Simulation summary

| crystal | symmetry | case | functional | average electron mobility perpendicular to the stress at room temperature [cm² V⁻¹ s⁻¹] |
|---|---|---|---|---|
| AlBAs2 | P-4m2 | +1% uniaxial strain parallel to [100] | PBEsol on HSE06 bands + spin-orbit coupling | 143.6 |